Relaxed structures from a DFT study of Ge on Ga's site near the interface of amorphous HfO2 on amorphous InGa3Zn2O8

They can include metastable forms and reference structures, such as a clean host or a free molecule. Learned potentials proposed many of the starting structures, and made any amorphous part.

A periodic cell (Ga29GeHf40In10O160Zn20, net moment 1 μB), relaxed in r2SCAN:
260
Lattice="11 0 0 0 11 0 0 0 25.96" pbc="T T T"
O 6.285 8.362 0.004
Ga 0.88 4.854 0.184
O 0.65 1.319 0.383
Ge 1.837 9.296 0.577
O 4.511 5.772 0.744
O 0.703 7.962 0.671
O 4.305 10.985 0.674
O 3.417 8.486 0.909
Zn 4.767 1.904 0.992
O 10.296 5.86 0.956
In 9.73 2.446 1.097
O 7.629 9.973 1.329
Zn 7.261 0.881 1.712
O 1.84 5.489 1.687
O 7.185 5.87 1.705
Zn 7.074 7.957 1.797
In 9.71 9.843 1.84
O 1.091 10.292 1.859
Ga 1.415 1.313 2.125
O 6.227 2.627 2.126
Zn 5.729 4.576 2.12
Ga 4.538 9.808 2.132
O 3.166 2.032 2.178
Ga 0.504 6.742 2.268
O 9.07 7.799 2.296
O 0.579 3.037 2.383
O 9.335 0.866 2.466
Ga 8.884 5.59 2.548
In 3.47 6.752 2.5
O 8.873 3.716 2.55
Zn 2.648 3.841 2.716
O 5.221 8.091 2.849
O 5.761 0.085 3.013
O 1.684 7.869 3.105
O 4.254 4.899 3.389
O 3.33 10.161 3.48
O 10.579 5.787 3.568
Zn 4.044 1.013 3.729
Zn 7.556 2.829 3.652
Ga 1.49 9.657 3.753
Ga 0.18 4.065 3.904
O 10.34 9.646 3.947
O 1.173 0.725 4.004
O 8.152 6.074 4.271
In 10.089 0.804 4.516
In 9.089 7.95 4.486
Ga 6.758 10.663 4.484
O 1.911 4.279 4.561
Ga 5.467 7.901 4.715
O 7.124 8.891 4.651
O 8.019 1.006 4.93
O 3.441 6.9 4.864
O 10.245 2.965 5.038
O 6.573 3.575 5.077
Ga 3.478 5.053 5.186
O 3.667 1.979 5.278
Ga 7.206 5.195 5.544
O 1.621 9.312 5.602
O 5.876 6.437 5.709
O 5.883 0.239 5.993
In 1.899 1.221 6.029
Ga 2.768 8.024 6.144
Zn 5.06 2.897 6.184
O 4.585 8.692 6.337
O 10.83 0.327 6.545
O 9.747 7.903 6.452
Zn 0.025 9.313 6.714
Ga 7.47 1.116 6.783
Ga 10.45 3.402 6.815
O 4.082 4.53 6.859
Ga 4.751 10.376 7.129
O 1.065 2.659 7.315
O 7.933 5.194 7.262
O 10.538 5.157 7.289
O 3.039 0.006 7.406
Zn 5.666 7.223 7.42
O 6.317 2.331 7.576
O 9.098 2.312 7.576
Ga 9.123 6.617 7.62
O 2.041 7.442 7.728
O 8.333 10.752 7.783
Ga 9.947 0.628 8.224
O 7.413 7.649 8.233
Zn 0.935 5.884 8.282
O 5.79 10.408 8.63
In 7.698 3.613 8.676
O 0.39 9.841 8.673
Ga 4.211 4.661 8.796
O 4.556 6.651 8.894
Ga 7.457 9.422 8.862
Ga 2.207 10.338 8.917
Zn 1.77 2.655 9.028
Zn 5.47 1.531 9.183
O 3.774 2.86 9.159
O 10.21 6.91 9.212
Ga 2.862 7.391 9.465
O 6.018 4.614 9.619
O 2.374 5.468 9.61
O 3.475 9.178 9.589
O 1.959 0.776 9.992
Ga 10.722 8.697 10.023
O 9.917 1.02 10.062
O 7.186 2.043 10.08
O 8.95 9.341 10.142
In 6.337 6.644 10.196
O 8.873 4.163 10.452
O 6.433 8.831 10.497
O 1.345 7.852 10.611
Ga 9.565 5.877 10.676
Ga 4.878 9.892 10.687
O 4.863 0.715 10.806
O 1.131 3.146 10.77
Ga 8.304 0.923 11.018
Zn 0.495 0.457 11.163
In 3.327 2 11.213
O 8.161 6.862 11.2
Ga 1.846 4.81 11.413
Zn 7.2 3.47 11.533
O 3.543 4.032 11.696
O 10.983 5.337 11.695
Ga 7.96 8.802 11.698
O 5.079 6.699 11.873
O 0.09 9.618 11.871
In 10.256 3.144 12.002
O 7.699 10.676 12.227
O 4.519 9.381 12.403
O 8.328 2.103 12.509
Ga 4.737 5.075 12.522
Ga 1.141 8.059 12.502
O 10.975 1.305 12.845
O 2.113 6.341 12.832
O 2.814 0.953 12.942
O 6.24 4.135 12.979
Zn 5.691 8.067 13.197
O 1.298 3.745 13.341
O 10.594 7.424 13.419
O 7.591 8.248 13.394
Zn 10.354 10.411 13.472
Zn 3.455 10.233 13.641
O 9.713 4.195 13.809
Hf 0.246 5.531 13.868
Hf 7.412 0.811 14.082
Hf 1.562 1.967 14.096
O 2.11 8.632 14.074
O 4.292 5.246 14.373
Zn 8.924 7.466 14.535
O 5.726 2.026 14.697
Hf 3.175 6.925 14.707
O 8.908 10.675 14.747
Hf 5.729 4.018 15.033
O 4.913 7.946 14.977
O 0.503 10.767 15.067
O 8.472 2.139 15.341
O 6.111 10.617 15.278
O 1.655 5.674 15.37
O 3.041 2.462 15.499
O 3.292 10.588 15.541
O 7.315 5.069 15.592
O 10.064 5.96 15.617
O 0.419 2.167 15.775
Hf 9.12 4.097 15.796
Hf 9.935 0.843 16.111
Hf 4.596 0.997 16.103
Hf 1.565 9.459 16.148
O 7.94 7.883 16.157
Hf 6.158 8.862 16.42
O 2.696 7.667 16.608
O 10.988 8.112 16.71
O 5.404 3.934 17.026
O 10.947 4.113 17.047
Hf 0.676 6.208 17.074
Hf 1.826 2.99 17.15
O 10.097 10.38 17.514
O 5.935 1.199 17.615
O 5.467 7.177 17.553
O 8.43 4.262 17.715
Hf 9.126 8.491 17.734
Hf 6.838 5.62 17.792
O 9.507 1.821 17.898
O 3.485 1.869 17.892
O 4.933 9.7 17.942
O 7.479 9.693 17.905
O 2.135 10.095 17.902
O 2.174 4.824 18.019
Hf 3.679 8.071 18.431
O 1.036 1.799 18.581
O 8.232 6.838 18.675
Hf 5.267 2.84 18.794
Hf 10.044 3.634 18.889
O 10.746 5.754 18.906
O 1.645 7.506 18.986
Hf 6.378 10.922 19.207
Hf 10.037 0.402 19.268
Hf 2.648 0.502 19.312
O 6.055 4.771 19.415
O 10.126 8.432 19.541
O 3.825 6.452 19.682
O 6.899 2.092 19.795
Hf 1.766 5.613 19.92
O 4.607 0.924 19.998
O 3.23 9.405 20.101
O 8.321 10.8 20.125
O 0.755 10.787 20.182
O 0.71 3.896 20.341
O 8.839 4.516 20.253
O 4.167 3.434 20.424
Hf 9.453 6.492 20.428
O 9.829 2.073 20.477
Hf 0.962 8.766 20.499
O 6.108 9.726 20.935
O 2.345 1.594 21.149
Hf 4.73 5.311 21.166
Hf 7.616 3.237 21.276
O 0.397 6.793 21.264
O 8.032 7.673 21.305
Hf 0.539 2.281 21.528
O 2.643 5.585 21.75
Hf 8.057 9.612 21.8
Hf 4.342 9.028 21.866
O 10.212 9.498 21.903
Hf 4.204 1.988 21.978
O 6.626 4.879 21.976
O 5.281 7.165 22.024
O 2.255 8.446 22.17
O 6.22 2.119 22.5
O 9.129 5.699 22.454
O 4.218 10.948 22.522
O 8.69 2.803 22.949
O 4.218 3.941 22.896
Hf 7.232 6.652 22.928
O 0.449 3.454 23.134
Hf 1.611 6.757 23.069
O 0.441 0.894 23.259
O 7.207 8.675 23.506
O 8.628 10.753 23.5
Hf 10.59 10.144 23.713
Hf 9.641 4.383 23.877
O 0.233 8.189 23.912
O 4.277 8.914 24.022
O 3.145 1.667 24.054
Hf 7.112 2.189 24.394
O 3.097 6.354 24.396
O 0.302 5.782 24.505
O 5.79 5.937 24.461
Hf 3.982 10.855 24.564
O 6.059 0.289 24.672
Hf 1.258 2.188 24.668
O 8.48 6.517 24.718
Hf 4.139 4.464 24.769
O 1.949 10.173 25.042
O 8.025 3.907 25.074
Hf 7.476 9.94 25.165
Hf 4.642 7.421 25.347
O 5.418 2.989 25.382
Hf 10.161 7.349 25.385
O 10.67 3.503 25.539
O 2.33 3.822 25.463
O 9.588 9.395 25.544
Zn 7.189 5.457 25.817
O 8.203 1.253 25.872

A periodic cell (Ga29GeHf40In10O160Zn20, charge +1), relaxed in r2SCAN:
260
Lattice="11 0 0 0 11 0 0 0 25.96" pbc="T T T"
O 6.268 8.37 0.015
Ga 0.882 4.86 0.173
O 0.646 1.321 0.393
Ge 1.832 9.301 0.582
O 0.685 7.979 0.689
O 4.308 10.988 0.683
O 4.51 5.784 0.764
O 3.408 8.49 0.921
Zn 4.757 1.909 0.979
O 10.288 5.866 0.959
In 9.735 2.445 1.096
O 7.626 9.978 1.332
Zn 7.247 0.884 1.696
O 1.835 5.491 1.686
O 7.188 5.868 1.701
Zn 7.072 7.954 1.787
In 9.706 9.845 1.833
O 1.089 10.296 1.871
Ga 1.415 1.314 2.127
O 6.215 2.631 2.131
Zn 5.711 4.585 2.09
Ga 4.537 9.807 2.131
O 3.165 2.033 2.184
Ga 0.502 6.742 2.266
O 9.061 7.806 2.305
O 0.581 3.034 2.394
O 9.343 0.864 2.469
Ga 8.886 5.589 2.539
In 3.466 6.755 2.497
O 8.877 3.712 2.554
Zn 2.639 3.844 2.711
O 5.219 8.094 2.856
O 5.764 0.088 3.017
O 1.68 7.863 3.117
O 4.25 4.896 3.389
O 3.333 10.164 3.484
Zn 7.538 2.853 3.636
O 10.576 5.789 3.569
Zn 4.048 1.016 3.725
Ga 1.493 9.655 3.75
Ga 0.177 4.068 3.904
O 10.332 9.647 3.949
O 1.171 0.724 4.013
O 8.15 6.07 4.268
In 10.087 0.806 4.507
In 9.086 7.946 4.478
Ga 6.759 10.66 4.483
O 1.907 4.284 4.564
Ga 5.467 7.897 4.714
O 7.123 8.891 4.659
O 8.024 0.991 4.933
O 3.451 6.903 4.861
O 10.252 2.96 5.038
O 6.581 3.567 5.089
Ga 3.477 5.054 5.179
O 3.663 1.972 5.282
Ga 7.208 5.193 5.543
O 1.622 9.314 5.599
O 5.881 6.437 5.709
O 5.878 0.243 5.984
In 1.896 1.212 6.024
Ga 2.771 8.026 6.137
Zn 5.055 2.893 6.187
O 4.587 8.693 6.33
O 9.752 7.893 6.439
O 10.828 0.318 6.535
Zn 0.026 9.303 6.707
Ga 7.468 1.112 6.779
Ga 10.451 3.397 6.814
O 4.082 4.532 6.848
Ga 4.752 10.377 7.122
O 1.057 2.634 7.315
O 10.545 5.146 7.291
O 7.945 5.188 7.256
Zn 5.668 7.222 7.418
O 3.037 10.999 7.395
O 6.319 2.328 7.571
O 9.095 2.305 7.566
Ga 9.123 6.617 7.617
O 2.041 7.44 7.715
O 8.335 10.745 7.765
Ga 9.945 0.621 8.21
O 7.42 7.648 8.215
Zn 0.932 5.886 8.287
O 5.798 10.408 8.614
In 7.698 3.61 8.673
O 0.392 9.837 8.659
Ga 4.209 4.665 8.789
O 4.555 6.656 8.884
Ga 7.458 9.418 8.851
Ga 2.208 10.335 8.911
Zn 1.777 2.66 9.021
O 3.777 2.864 9.142
Zn 5.473 1.538 9.181
O 10.211 6.91 9.202
Ga 2.862 7.392 9.455
O 6.018 4.623 9.585
O 2.377 5.468 9.598
O 3.479 9.177 9.572
O 1.956 0.778 9.974
O 9.922 1.011 10.039
Ga 10.723 8.702 10.02
O 7.188 2.046 10.078
O 8.949 9.339 10.125
In 6.332 6.641 10.195
O 8.872 4.166 10.434
O 6.433 8.829 10.479
O 1.346 7.851 10.595
Ga 9.566 5.876 10.672
Ga 4.878 9.89 10.681
O 4.848 0.711 10.783
O 1.14 3.146 10.759
Ga 8.315 0.928 11.009
Zn 0.5 0.458 11.153
In 3.321 2.001 11.209
O 8.16 6.865 11.18
Ga 1.851 4.809 11.416
Zn 7.222 3.47 11.542
O 3.552 4.032 11.678
O 10.983 5.331 11.684
Ga 7.958 8.806 11.687
O 5.076 6.697 11.863
O 0.088 9.613 11.852
In 10.272 3.147 12.01
O 7.699 10.679 12.209
O 4.524 9.38 12.394
O 8.35 2.104 12.496
Ga 4.739 5.073 12.52
Ga 1.143 8.052 12.492
O 10.979 1.298 12.828
O 2.113 6.334 12.817
O 2.812 0.946 12.928
O 6.245 4.138 12.969
Zn 5.694 8.064 13.194
O 1.293 3.735 13.328
O 10.592 7.42 13.402
O 7.596 8.245 13.379
Zn 10.365 10.409 13.465
Zn 3.459 10.228 13.636
O 9.711 4.199 13.804
Hf 0.247 5.53 13.865
Hf 7.415 0.807 14.08
Hf 1.564 1.955 14.096
O 2.111 8.627 14.059
O 4.295 5.245 14.365
Zn 8.924 7.462 14.53
O 5.729 2.027 14.691
Hf 3.178 6.927 14.704
O 8.916 10.674 14.735
Hf 5.734 4.019 15.031
O 4.917 7.947 14.969
O 0.518 10.781 15.052
O 8.471 2.138 15.333
O 6.119 10.618 15.268
O 1.657 5.675 15.363
O 3.04 2.457 15.49
O 3.297 10.584 15.533
O 7.321 5.068 15.589
O 10.067 5.96 15.61
O 0.412 2.179 15.766
Hf 9.125 4.094 15.797
Hf 9.938 0.846 16.105
Hf 4.599 0.997 16.098
Hf 1.564 9.462 16.145
O 7.942 7.882 16.151
Hf 6.161 8.863 16.417
O 2.699 7.673 16.6
O 10.991 8.112 16.702
O 5.404 3.94 17.02
O 10.949 4.119 17.047
Hf 1.828 2.995 17.145
Hf 0.678 6.209 17.071
O 5.47 7.182 17.548
O 10.107 10.382 17.503
O 5.939 1.203 17.608
O 8.433 4.266 17.715
Hf 9.13 8.493 17.728
Hf 6.842 5.625 17.789
O 9.51 1.824 17.89
O 3.488 1.871 17.884
O 4.936 9.705 17.935
O 7.485 9.697 17.895
O 2.137 10.097 17.896
O 2.176 4.827 18.016
Hf 3.681 8.075 18.426
O 1.041 1.806 18.576
O 8.235 6.843 18.674
Hf 5.269 2.844 18.787
Hf 10.047 3.637 18.889
O 10.75 5.757 18.907
O 1.647 7.509 18.982
Hf 6.379 10.924 19.198
Hf 10.035 0.403 19.261
Hf 2.65 0.506 19.305
O 6.059 4.774 19.411
O 10.128 8.437 19.537
O 3.828 6.455 19.676
O 6.899 2.097 19.793
Hf 1.768 5.615 19.917
O 4.609 0.927 19.994
O 3.232 9.409 20.097
O 8.319 10.802 20.12
O 0.754 10.792 20.177
O 0.714 3.897 20.344
O 8.846 4.52 20.259
O 4.168 3.437 20.418
Hf 9.453 6.498 20.427
O 9.834 2.074 20.469
Hf 0.964 8.771 20.492
O 6.106 9.726 20.924
O 2.35 1.589 21.148
Hf 4.732 5.315 21.155
Hf 7.614 3.242 21.272
O 0.397 6.798 21.265
O 8.034 7.678 21.311
Hf 0.544 2.277 21.521
O 2.646 5.594 21.749
Hf 8.05 9.618 21.796
Hf 4.343 9.031 21.861
O 10.206 9.504 21.903
Hf 4.21 1.986 21.965
O 6.624 4.885 21.976
O 5.277 7.167 22.024
O 2.255 8.454 22.168
O 6.222 2.124 22.505
O 9.126 5.706 22.47
O 4.229 10.951 22.527
O 8.696 2.794 22.941
O 4.213 3.936 22.889
Hf 7.225 6.659 22.927
O 0.46 3.448 23.134
Hf 1.611 6.766 23.062
O 0.444 0.894 23.262
O 7.177 8.69 23.498
O 8.622 10.754 23.507
Hf 10.584 10.15 23.709
Hf 9.656 4.368 23.858
O 0.238 8.199 23.917
O 4.267 8.915 24.026
O 3.149 1.667 24.065
Hf 7.116 2.199 24.392
O 3.087 6.35 24.406
O 0.299 5.787 24.505
O 5.778 5.938 24.467
Hf 3.988 10.858 24.564
O 6.064 0.3 24.69
Hf 1.262 2.183 24.669
O 8.454 6.58 24.73
Hf 4.135 4.463 24.752
O 8.027 3.929 25.05
O 1.954 10.184 25.056
Hf 7.47 9.931 25.158
Hf 4.631 7.422 25.344
O 5.421 3.002 25.392
Hf 10.159 7.352 25.38
O 10.672 3.506 25.541
O 2.332 3.82 25.469
O 9.588 9.406 25.557
Zn 7.196 5.472 25.806
O 8.206 1.284 25.89

A periodic cell (Ga29GeHf40In10O160Zn20, charge +1), relaxed in r2SCAN:
260
Lattice="11 0 0 0 11 0 0 0 25.96" pbc="T T T"
O 6.312 8.326 0.063
O 0.712 1.302 0.312
Ge 1.944 9.308 0.565
O 4.605 5.615 0.695
O 4.47 10.889 0.723
Ga 0.919 4.551 0.826
O 0.663 8.128 0.781
O 3.446 8.356 0.947
Zn 4.548 1.904 0.998
In 9.635 2.358 1.014
O 10.388 5.84 1.021
O 7.722 9.998 1.333
Zn 6.903 0.761 1.538
O 7.237 5.717 1.712
Zn 7.101 7.799 1.778
O 1.619 10.361 1.921
Zn 5.803 4.42 2.042
O 1.781 5.86 1.97
In 9.712 9.74 1.994
Ga 1.284 1.287 2.107
Ga 4.612 9.641 2.121
O 6.077 2.472 2.204
O 3.14 1.794 2.34
O 0.733 3.259 2.29
O 8.99 7.704 2.346
O 10.199 0.803 2.377
In 3.665 6.478 2.37
Ga 0.315 6.966 2.382
O 8.801 3.532 2.559
Ga 8.886 5.415 2.637
O 5.277 7.909 2.789
O 5.901 10.836 3.076
O 0.269 8.553 3.39
O 4.415 4.806 3.484
Zn 3.186 3.223 3.579
O 10.551 5.745 3.629
Zn 7.411 2.763 3.688
O 3.555 9.818 3.693
Ga 1.665 9.769 3.795
Zn 4.334 0.667 3.942
Ga 0.471 4.185 3.921
O 1.191 0.638 4.114
O 9.015 10.013 4.102
O 8.096 5.977 4.314
Ga 7.15 10.441 4.431
In 10.056 0.906 4.53
In 8.986 7.891 4.516
O 3.273 7.053 4.689
Ga 5.26 7.92 4.69
O 2.106 4.351 4.756
O 7.987 1.234 4.888
O 6.936 8.658 4.894
O 10.515 2.991 4.984
O 6.438 3.566 5.108
O 3.656 1.936 5.181
Ga 3.715 5.292 5.276
Ga 7.057 5.187 5.549
O 5.557 6.306 5.651
O 1.598 9.39 5.659
O 5.927 0.144 5.824
In 1.875 1.162 6.08
Ga 2.697 8.06 6.168
Zn 4.956 2.905 6.254
O 9.763 7.88 6.431
O 4.503 8.633 6.404
O 10.785 0.334 6.548
Ga 7.378 1.129 6.683
Ga 10.503 3.424 6.772
Zn 10.966 9.326 6.752
O 4.03 4.513 6.939
Ga 4.815 10.353 7.052
O 7.845 5.239 7.243
O 1.066 2.61 7.349
O 10.51 5.153 7.303
O 3.116 0.037 7.398
Zn 5.674 7.217 7.387
O 9.094 2.395 7.504
O 6.269 2.305 7.557
Ga 9.104 6.614 7.606
O 2.048 7.364 7.713
O 8.3 10.805 7.699
Ga 9.866 0.733 8.166
O 7.403 7.674 8.167
Zn 0.911 5.86 8.322
In 7.681 3.619 8.645
O 0.476 9.786 8.646
O 5.815 10.423 8.56
Ga 7.461 9.444 8.811
Ga 4.204 4.655 8.86
O 4.57 6.642 8.892
Ga 2.26 10.337 8.907
Zn 1.792 2.653 9.052
Zn 5.48 1.488 9.181
O 3.792 2.839 9.177
O 10.207 6.91 9.191
Ga 2.87 7.373 9.46
O 6.027 4.609 9.635
O 2.382 5.449 9.62
O 3.503 9.157 9.575
O 1.984 0.766 9.983
O 9.919 1.021 10
O 7.198 2.039 10.039
Ga 10.743 8.705 10.003
O 8.957 9.353 10.071
In 6.331 6.651 10.195
O 8.868 4.172 10.408
O 6.441 8.843 10.454
O 1.357 7.83 10.597
Ga 9.569 5.874 10.664
Ga 4.876 9.861 10.715
O 4.873 0.68 10.799
O 1.133 3.138 10.774
Ga 8.319 0.939 10.995
Zn 0.493 0.459 11.121
O 8.168 6.883 11.149
In 3.352 1.982 11.229
Ga 1.852 4.791 11.447
Zn 7.208 3.484 11.505
O 3.564 4.023 11.683
O 10.978 5.329 11.688
Ga 7.974 8.819 11.656
O 0.085 9.607 11.83
O 5.09 6.696 11.873
In 10.264 3.152 12.014
O 7.724 10.683 12.192
O 4.537 9.359 12.423
O 8.344 2.118 12.474
Ga 4.748 5.07 12.528
Ga 1.152 8.046 12.489
O 10.983 1.292 12.805
O 2.118 6.325 12.823
O 2.825 0.938 12.943
O 6.253 4.127 12.966
Zn 5.726 8.05 13.214
O 1.299 3.733 13.331
O 10.605 7.422 13.407
O 7.624 8.25 13.353
Zn 10.378 10.412 13.453
Zn 3.47 10.22 13.657
O 9.719 4.199 13.808
Hf 0.253 5.532 13.875
Hf 7.42 0.809 14.078
Hf 1.559 1.945 14.098
O 2.119 8.625 14.057
O 4.307 5.246 14.372
Zn 8.939 7.482 14.53
O 5.73 2.023 14.694
Hf 3.189 6.93 14.711
O 8.928 10.678 14.723
Hf 5.751 4.017 15.032
O 4.933 7.944 14.98
O 0.536 10.793 15.044
O 8.469 2.136 15.327
O 6.136 10.62 15.275
O 1.669 5.677 15.37
O 3.029 2.438 15.499
O 7.333 5.07 15.588
O 10.078 5.959 15.616
O 3.316 10.573 15.552
O 0.399 2.191 15.759
Hf 9.137 4.093 15.801
Hf 9.941 0.845 16.104
Hf 4.607 0.998 16.113
O 7.959 7.907 16.146
Hf 1.568 9.467 16.159
Hf 6.171 8.869 16.433
O 2.709 7.68 16.605
O 0.002 8.11 16.709
O 5.416 3.921 17.017
O 10.96 4.119 17.055
Hf 0.69 6.208 17.081
Hf 1.83 2.989 17.152
O 10.126 10.38 17.5
O 5.947 1.198 17.625
O 5.482 7.179 17.553
O 8.44 4.257 17.711
Hf 9.141 8.492 17.739
Hf 6.85 5.618 17.794
O 9.51 1.819 17.89
O 3.494 1.874 17.899
O 7.499 9.699 17.917
O 2.134 10.111 17.904
O 2.187 4.819 18.025
O 4.95 9.702 17.951
Hf 3.692 8.071 18.434
O 1.036 1.797 18.578
O 8.25 6.837 18.667
Hf 5.282 2.842 18.801
Hf 10.056 3.629 18.892
O 10.761 5.752 18.914
O 1.658 7.506 18.991
Hf 6.398 10.929 19.225
Hf 10.054 0.401 19.26
Hf 2.658 0.506 19.324
O 6.053 4.776 19.404
O 10.138 8.439 19.548
O 3.838 6.462 19.69
O 6.909 2.091 19.818
Hf 1.774 5.607 19.928
O 4.617 0.93 20.009
O 3.249 9.423 20.091
O 8.349 10.792 20.142
O 8.84 4.511 20.238
O 0.759 10.79 20.202
O 4.177 3.44 20.431
O 0.715 3.888 20.354
Hf 9.463 6.485 20.43
O 9.835 2.069 20.478
Hf 0.977 8.761 20.51
O 6.127 9.738 20.958
O 2.35 1.603 21.165
Hf 4.734 5.318 21.175
Hf 7.647 3.237 21.296
O 0.404 6.794 21.277
O 8.044 7.669 21.302
Hf 0.536 2.27 21.545
O 2.656 5.571 21.753
Hf 8.084 9.606 21.816
Hf 4.352 9.029 21.857
Hf 4.212 2.01 21.975
O 6.62 4.864 21.971
O 5.291 7.168 22.037
O 10.236 9.454 21.953
O 2.296 8.425 22.145
O 9.096 5.656 22.438
O 6.22 2.124 22.524
O 4.205 10.96 22.54
O 4.211 3.939 22.921
Hf 7.268 6.624 22.92
O 8.697 2.796 22.976
O 0.452 3.455 23.146
Hf 1.624 6.738 23.082
O 0.479 0.898 23.296
O 7.243 8.638 23.525
O 8.646 10.757 23.515
Hf 10.624 10.141 23.745
Hf 9.689 4.409 23.921
O 0.415 8.257 24.008
O 4.349 8.92 24.027
O 3.2 1.724 24.131
O 0.23 5.812 24.335
Hf 7.121 2.176 24.387
O 3.128 6.324 24.422
O 5.836 5.913 24.453
Hf 4.059 10.882 24.563
O 6.127 0.269 24.681
Hf 1.289 2.256 24.674
O 8.552 6.492 24.737
Hf 4.106 4.414 24.818
O 8.065 3.855 25.128
O 2.1 10.181 25.053
Hf 7.551 9.875 25.167
Hf 4.691 7.403 25.267
O 5.413 2.945 25.449
Hf 10.288 7.277 25.378
O 9.593 9.334 25.513
O 10.703 3.539 25.621
O 2.335 3.846 25.684
Zn 7.238 5.443 25.794
O 8.159 1.238 25.949
